SrMg2Ga in #129 was studied in r²SCAN, where its hyperbolic bandwidth equals 0.00 eV and its average interband ε₂ between 800 and 2500 nm equals 36.

Within r²SCAN, CaAl3 in #59 is found to have a hyperbolic bandwidth of 0.00 eV and an average interband ε₂ between 800 and 2500 nm of 37.

Pd2PtGa8 in #12 was studied in r²SCAN, where its hyperbolic bandwidth equals 0.00 eV and its average interband ε₂ between 800 and 2500 nm equals 57.

Within r²SCAN, MgZrCu in P-62m is found to have a hyperbolic bandwidth of 0.00 eV and an average interband ε₂ between 800 and 2500 nm of 47.

Y2Ni3RuGe4 in P-4m2 was studied in r²SCAN, where its hyperbolic bandwidth equals 0.00 eV and its average interband ε₂ between 800 and 2500 nm equals 37.

Ta3Nb2Mo2 in R-3m was studied in r²SCAN, where its hyperbolic bandwidth equals 0.00 eV and its average interband ε₂ between 800 and 2500 nm equals 39.

Within r²SCAN, Ba2Au3Al in #25 is found to have a hyperbolic bandwidth of 0.00 eV and an average interband ε₂ between 800 and 2500 nm of 30.

Within r²SCAN, TiCu2Zn3 in #123 is found to have a hyperbolic bandwidth of 0.00 eV and an average interband ε₂ between 800 and 2500 nm of 39.

Within r²SCAN, Ti2RhPdGa2 in #187 is found to have a hyperbolic bandwidth of 0.00 eV and an average interband ε₂ between 800 and 2500 nm of 41.

Within r²SCAN, Ta3Nb2B6 in Cmmm is found to have a hyperbolic bandwidth of 0.00 eV and an average interband ε₂ between 800 and 2500 nm of 38.

Within r²SCAN, LaNi2Zn2 in I4/mmm is found to have a hyperbolic bandwidth of 0.00 eV and an average interband ε₂ between 800 and 2500 nm of 39.

Within r²SCAN, Au3Ga2Al in #59 is found to have a hyperbolic bandwidth of 0.00 eV and an average interband ε₂ between 800 and 2500 nm of 44.

Within r²SCAN, Sc2RuPtGa4 in #38 is found to have a hyperbolic bandwidth of 0.00 eV and an average interband ε₂ between 800 and 2500 nm of 33.

Within r²SCAN, SrScPt2Zn in #119 is found to have a hyperbolic bandwidth of 0.00 eV and an average interband ε₂ between 800 and 2500 nm of 26.

DyHg2 in #191 was studied in r²SCAN, where its hyperbolic bandwidth equals 0.00 eV and its average interband ε₂ between 800 and 2500 nm equals 21.

Fe5Co3 in #123 was studied in r²SCAN, where its hyperbolic bandwidth equals 0.00 eV and its average interband ε₂ between 800 and 2500 nm equals 19.

Within r²SCAN, SrPd5Te2 in #71 is found to have a hyperbolic bandwidth of 0.00 eV and an average interband ε₂ between 800 and 2500 nm of 27.

LuCuIn in #189 was studied in r²SCAN, where its hyperbolic bandwidth equals 0.03 eV and its average interband ε₂ between 800 and 2500 nm equals 34.

Within r²SCAN, Ca2Pt4CuAl3 in #115 is found to have a hyperbolic bandwidth of 0.00 eV and an average interband ε₂ between 800 and 2500 nm of 50.

Rh3InSnS2 in R-3m was studied in r²SCAN, where its hyperbolic bandwidth equals 0.00 eV and its average interband ε₂ between 800 and 2500 nm equals 26.

Within r²SCAN, HfNb3Mo2 in #123 is found to have a hyperbolic bandwidth of 0.00 eV and an average interband ε₂ between 800 and 2500 nm of 49.

LaPd3B in #99 was studied in r²SCAN, where its hyperbolic bandwidth equals 0.00 eV and its average interband ε₂ between 800 and 2500 nm equals 33.

Within r²SCAN, NiIrCuGa in #47 is found to have a hyperbolic bandwidth of 0.00 eV and an average interband ε₂ between 800 and 2500 nm of 39.

Within r²SCAN, Ca3Zn2Sn in Cmmm is found to have a hyperbolic bandwidth of 0.00 eV and an average interband ε₂ between 800 and 2500 nm of 17.